Task: estimate the r2SCAN-L result for MnFeCo4Pd2Ni8 in Fmmm.
Answer: magnetic moment 1.18 μ_B/atom